Crystal; Symmetry; Case; Theory; Remark; Result; measured
Ir₃CuAl₃; R3m, no. 160; -1.2% biaxial strain in the (10-10) plane; r2SCAN; -; "DOS within ~0.2 eV of EF 0.574 states/eV per atom; elastic strain energy 5.373 meV/atom; mean biaxial stress (tension positive) -5.169 GPa"; -
beta-ZrSi; Cmcm, no. 63; -; WC; -; "DOS within ~0.2 eV of EF 0.278 states/eV per atom; average band velocity magnitude at EF 4.794 10⁵ m/s"; -
MoWPt₄; C2/m, no. 12; -1.6% biaxial strain in the (100) plane; PBEsol; -; "DOS within ~0.2 eV of EF 0.548 states/eV per atom; elastic strain energy 16.49 meV/atom; mean biaxial stress (tension positive) -11.50 GPa"; -
GeSiC₂; R3m, no. 160; at 4.5 GPa; GFN1-xTB (tight binding); -; DOS within ~0.2 eV of EF 0.197 states/eV per atom; -
GdCoC₂; Cc, no. 9; -; LDA+U; -; "DOS within ~0.2 eV of EF 0.309 states/eV per atom; spin polarisation near the Fermi level 11.85 %; largest atomic spin magnetic moment 6.963 Bohr magnetons"; -
Sc₂Rh₄Pd₂B; I4/mmm, no. 139; -; PBEsol; -; "DOS within ~0.2 eV of EF 0.838 states/eV per atom; shear modulus (VRH average) 82.88 GPa; E_Hill 219.0 GPa; elastic modulus C11 343.1 GPa; elastic modulus C12 119.8 GPa; elastic modulus C13 154.6 GPa"; -
Hf2VSn; P4/mmm; -; LDA; -; "DOS within ~0.2 eV of EF 0.906 states/eV per atom; average band velocity magnitude at EF 2.828 10⁵ m/s"; -
SbOI₃; C2/m, no. 12; -; rev-vdW-DF2; -; DOS within ~0.2 eV of EF 0.525 states/eV per atom; -
YAg₂Ga₂; I4/mmm, no. 139; -; HSE06; -; DOS within ~0.2 eV of EF 0.417 states/eV per atom; -
PdS; P6₃/mmc, no. 194; -; SCAN; -; DOS within ~0.2 eV of EF 0.496 states/eV per atom; -
TaPd₆Sb; P4/mmm, no. 123; -; TM; -; DOS within ~0.2 eV of EF 0.583 states/eV per atom; -
Ti₂IrPtNi₂Ga₂; P4̄m2, no. 115; -; BLYP; -; DOS within ~0.2 eV of EF 0.874 states/eV per atom; -
CuSiP₂; I4̄2d, no. 122; -; TASK; -; DOS within ~0.2 eV of EF 0.535 states/eV per atom; -
Cr₃Al₂B₂; Cmmm, no. 65; -; r2SCAN; not the ground state; "DOS within ~0.2 eV of EF 0.350 states/eV per atom; spin polarisation near the Fermi level -63.70 %; largest atomic spin magnetic moment 2.611 Bohr magnetons"; -
Zr₂Ta₂C₃; C2/m, no. 12; -; TASK; -; DOS within ~0.2 eV of EF 0.265 states/eV per atom; -
Mg2Y3Al; P-3m1; -; PBEsol; -; "DOS within ~0.2 eV of EF 0.962 states/eV per atom; shear modulus (VRH average) 31.91 GPa; E_Hill 79.45 GPa; elastic modulus C11 111.8 GPa; elastic modulus C12 29.31 GPa; elastic modulus C13 15.73 GPa"; -
Cu₃Ni₂AgIn₂; R3m, no. 160; -; r2SCAN; -; DOS within ~0.2 eV of EF 0.415 states/eV per atom; -
ReCo₂Ge; Fm3̄m, no. 225; on the lattice of MnCo2Ge; PBEsol; -; "DOS within ~0.2 eV of EF 1.663 states/eV per atom; average band velocity magnitude at EF 1.922 10⁵ m/s; spin polarisation near the Fermi level -30.95 %; largest atomic spin magnetic moment 0.447 Bohr magnetons"; -
WNbSi₃C₅; P3m1, no. 156; -; PBEsol; -; DOS within ~0.2 eV of EF 0.315 states/eV per atom; -
CoPt3; Pm-3m; +1% uniaxial strain along [001]; LDA+SOC; -; "DOS within ~0.2 eV of EF 1.423 states/eV per atom; largest atomic spin magnetic moment 1.730 Bohr magnetons; largest orbital moment magnitude on any atom 0.056 Bohr magnetons"; unstrained CoPt3 (Cu3Au type, Pm-3m): ordered moment 1.64 μB (for Co, atomically ordered)
BaTiSe₃; P6₃/mmc, no. 194; +1% uniaxial strain along [0001]; rMS-RPBEl; doubtful; DOS within ~0.2 eV of EF 0.256 states/eV per atom; -
Sr₂IrPt₃Al₄; P4̄m2, no. 115; -; r2SCAN; -; "DOS within ~0.2 eV of EF 0.390 states/eV per atom; shear modulus (VRH average) 43.00 GPa; E_Hill 114.2 GPa; elastic modulus C11 164.1 GPa; elastic modulus C12 82.95 GPa; elastic modulus C13 88.41 GPa"; -
YCu₂Sn₂; P4/nmm, no. 129; +2% biaxial strain in the (001) plane; r2SCAN+D3(BJ)-ATM; doubtful; "DOS within ~0.2 eV of EF 0.292 states/eV per atom; elastic strain energy 6.377 meV/atom"; -
SmZn₅; P6/mmm, no. 191; -; BEEF-vdW; -; "DOS within ~0.2 eV of EF 1.506 states/eV per atom; spin polarisation near the Fermi level 76.31 %; largest atomic spin magnetic moment 5.482 Bohr magnetons"; -